Calculated properties

| formula | system | method | remark | static dielectric constant in the c-plane, strain-clamped | static k value along c at fixed strain |
|---|---|---|---|---|---|
| wurtzite-type AlN with magnesium substituted on 12.5% and silicon on 12.5% of the cation sites | no applied stress, one SQS realization with cell contents Al36Mg6Si6N48 | DFT-LDA | - | 8.38 | 9.79 |
| wurtzite-type AlN with calcium substituted on 16.7% and titanium on 16.7% of the cation sites | (0001) film, -3% biaxial strain, one Al32Ca8Ti8N48 SQS | DFT-LDA | not checked against measurements | 10.42 | 12.43 |
| GaN (wurtzite), Sc content 33.3% of cation sites | (0001) film, +1% biaxial strain, one Ga32Sc16N48 SQS | r2SCAN+rVV10 | not checked against measurements | 10.86 | 13.91 |
| wurtzite Zn0.67Mg0.33O:Al with 12.5% cation-site substitution and 6.25% of cation sites vacant for charge compensation | no applied stress, one SQS realization with cell contents Zn23Mg16Al6O48 | r2SCAN+rVV10 | not checked against measurements | 7.02 | 8.67 |